First-principles data

At the r²SCAN+rVV10 level, CsRbSiSeS2 (C2/m) shows a Rb NQCC (absolute value) of 9.58 MHz, a position of the highest-frequency peak in the rubidium NQR spectrum of 5.10 MHz, a silicon electric field gradient (V_zz) of -3.41 ×10²¹ V/m², a silicon electric field gradient (EFG) asymmetry parameter of 0.74, a selenium electric field gradient (V_zz) of 29.4 ×10²¹ V/m² and a selenium electric field gradient (EFG) asymmetry parameter of 0.13.
According to r²SCAN, the Ce-Pt-In compound CePt4In (F-43m) has an electron occupation of the 5d subshell per cerium atom of 2.4, an E_F-referenced center of mass of the occupied Ce 5d partial DOS of -3.63 eV, an electron occupation of the 4f subshell per cerium atom of 1.1, an E_F-referenced center of mass of the occupied Ce 4f partial DOS of -0.86 eV, an electron occupation of the 5d subshell per platinum atom of 8.9 and an E_F-referenced center of mass of the occupied Pt 5d partial DOS of -3.58 eV.
According to r²SCAN, Mg2Ir2Ge (magnesium iridium germanide) (P4/mbm) has a ratio of absorption cross-section to particle volume for a small sphere suspended in water at wavelengths of 400 to 700 nm of 20 μm²/μm³ and a ratio of absorption cross-section to particle volume for a small sphere suspended in water at wavelengths of 700 to 1350 nm of 4.8 μm²/μm³.
At the r²SCAN+U level, ludlamite (Fe3(PO4)2·4H2O) shows an average QTAIM charge of Fe of 1.54 e, an average QTAIM charge of H of 0.64 e, an average QTAIM charge of P of 3.87 e and an average QTAIM charge of O of -1.46 e.
According to r²SCAN, the Ti-Pd-Au compound TiPd3Au2 (Cmmm) has a total DOS at the Fermi energy calculated with SOC of 0.48 per eV per atom.
According to r²SCAN, Nb2FeCoIr2Zn2 (P-4m2) has a maximum local spin magnetic moment μ_spin within a sphere of 2.54 Bohr magnetons.
According to r²SCAN, TiCrP (titanium chromium phosphide) (Pnma) has an average QTAIM charge of Ti of 1.33 e, an average QTAIM charge of Cr of 0.46 e and an average QTAIM charge of P of -1.79 e.
At the r²SCAN level, Zr5Ru4Cu (P4/mmm) shows a ħω_p (intraband, unscreened) of 3.93 eV, a lowest principal unscreened plasma frequency of 2.87 eV, a position of the lowest plasmon resonance of 12.51 eV, a solar absorptance at zero transmittance of 44 %, a visible light transmission (VLT) through a 10 nm film of 23 % and a bandwidth of hyperbolic dispersion of 0.00 eV.
At the r²SCAN+U level, ZnNiP2O7 (P-1) shows a m_h* at 25° from [1−11] of 2.7 m_e and a m_h* at 3° from [11−1] of 9.0 m_e.
At the r²SCAN+rVV10 level, Cs3GaTe4 (Imm2) shows an average QTAIM charge of Cs of 0.78 e, an average QTAIM charge of Ga of 0.65 e and an average QTAIM charge of Te of -0.74 e.
According to r²SCAN, La11Co5In (C2/m) has a maximum ρλ over the transport axes of 43.5 ×10⁻¹⁶ Ω m² and a charge-current spin polarization P_j of 1 %.
According to r²SCAN, MgGa2Ge (magnesium gallium germanide) (P4/mmm) has a ħω_p (intraband, unscreened) of 10.24 eV, a lowest principal unscreened plasma frequency of 9.66 eV, a position of the lowest plasmon resonance of 14.19 eV, a plasmonic quality factor −ε_1/ε_2 at 633 nm of 1.7, a solar absorptance at zero transmittance of 14 % and a visible light transmission (VLT) through a 10 nm film of 13 %.
According to r²SCAN, the Mg-Cu-Zn compound MgCu2Zn (P4/mmm) has a ħω_p (intraband, unscreened) of 8.72 eV, a lowest principal unscreened plasma frequency of 8.49 eV, a position of the lowest plasmon resonance of 12.66 eV, a plasmonic quality factor −ε_1/ε_2 at 633 nm of 1.4, a solar absorptance at zero transmittance of 22 % and a visible light transmission (VLT) through a 10 nm film of 38 %.
According to r²SCAN, CaEu(OH)2I2 (Cm) has an effective electron mass at 10° to the a* axis of 0.32 m_e, an electron effective mass along the b axis of 0.33 m_e and an effective electron mass at 10° to the c direction of 0.34 m_e.
According to r²SCAN, Na2LiPt2O6 (C2/m) has an electron occupation of the 5d subshell per platinum atom of 7.5, an E_F-referenced center of mass of the occupied Pt 5d partial DOS of -3.93 eV, an electron occupation of the 2p subshell per oxygen atom of 4.9 and an E_F-referenced center of mass of the occupied O 2p partial DOS of -3.26 eV.
At the r²SCAN level, KFeVS3 (potassium iron vanadium sulfide) (P21/m) shows a magnetization M of 0.00 μ_B/atom.
According to r²SCAN+U, Y2NiMnO6 (C2/m) has an electron occupation of the 4d subshell per yttrium atom of 1.2, an occupied Y 4d band center relative to the valence band maximum of -3.57 eV, an electron occupation of the 3d subshell per nickel atom of 8.2, an occupied Ni 3d band center relative to the valence band maximum of -3.01 eV, an electron occupation of the 3d subshell per manganese atom of 4.8 and an occupied Mn 3d band center relative to the valence band maximum of -4.35 eV.
According to r²SCAN+U shifted to the HSE06 gap, ZnCr2O4 (Fd-3m) has a long-wavelength refractive index of 2.07, an electronic dielectric constant of 4.26, an optical constant n at 589 nm of 2.11, a ν_d of 33, a direct-transition absorption onset at α = 1 × 10⁴ cm⁻¹ of 4.97 eV and a calculated excess of the optical onset over the energy gap of 0.38 eV.
According to HSE, Ba6BiP3 (barium bismuth phosphide) (P21/m) has a calculated E_g of 0.97 eV.
According to r²SCAN, the La-Ir-Au compound La3IrAu (Cmcm) has a total DOS at the Fermi energy calculated with SOC of 0.89 per eV per atom.
At the r²SCAN+U level, KPu(PO4)2 (C2/m) shows an electron occupation of the 3p subshell per potassium atom of 6.0, an occupied K 3p band center relative to the valence band maximum of -10.79 eV, an electron occupation of the 6d subshell per plutonium atom of 1.5, an occupied Pu 6d band center relative to the valence band maximum of -4.37 eV, an electron occupation of the 5f subshell per plutonium atom of 4.6 and an occupied Pu 5f band center relative to the valence band maximum of -2.25 eV.
According to r²SCAN, La2Pt4AlSi3 (lanthanum platinum aluminum silicide) (P-4m2) has a maximum ρλ over the transport axes of 54.0 ×10⁻¹⁶ Ω m².
At the r²SCAN level, the Ba-Cu-Ga compound Ba2CuGa (P21/m) shows a maximum ρλ over the transport axes of 78.8 ×10⁻¹⁶ Ω m².
According to r²SCAN, BiTa7O19 (bismuth tantalum oxide) (P6322) has an electron occupation of the 2p subshell per oxygen atom of 4.9 and an occupied O 2p band center relative to the valence band maximum of -2.56 eV.
At the r²SCAN level, the La-Ni-Ag compound LaNi2Ag3 (P6/mmm) shows a reflectance at 450 nm of 57 %, a reflectance at 550 nm of 59 %, a reflectance at 633 nm of 63 % and a reflectance at 650 nm of 62 %.
According to r²SCAN shifted to the HSE06 gap, NaBe2In3F8 (P-3m1) has a direct-transition absorption onset at α = 1 × 10⁴ cm⁻¹ of 4.06 eV, a calculated excess of the optical onset over the energy gap of 0.18 eV, a direct-transition absorption onset at α = 10 × 10⁴ cm⁻¹ of 4.20 eV, a direct absorption coefficient at 589 nm of 0.00 per μm and a theoretical maximum power conversion efficiency of a 0.5 μm thick solar cell from direct absorption of 0.0 %.
According to r²SCAN+rVV10, Cs2Cu2Te3 (cesium copper telluride) (P-1) has a CBM effective mass of 0.48 m_e.
According to r²SCAN+U, MgV2O2F6 (P1) has an average QTAIM charge of Mg of 1.80 e, an average QTAIM charge of V of 2.27 e, an average QTAIM charge of O of -0.93 e and an average QTAIM charge of F of -0.75 e.
At the HSE level, C22H22Ag2N8O6S2 (P-1) shows a calculated E_g^dir of 3.76 eV and a calculated band gap in the presence of spin-orbit coupling of 3.74 eV.
At the r²SCAN+rVV10 level, C3H5NO3 (P21/c) shows an elastic constant C46 of -0.4 GPa.
At the HSE level, Rb2CrSe3 (rubidium chromium selenide) (Cmcm) shows a calculated band gap in one spin channel of 2.64 eV.
At the r²SCAN level, Ba4PdSi3 (barium palladium silicide) (Pmm2) (remark: metallic, and in good metals electrons carry most of the heat) shows a ratio of bulk to shear moduli (K/G) of 2.14, a P-wave velocity V_P of 3.20 km/s, a shear sound velocity of 1.71 km/s, a Debye sound velocity v_D of 1.91 km/s, a Debye characteristic temperature of 180 K and a κ_ph,min of 0.37 W m⁻¹ K⁻¹.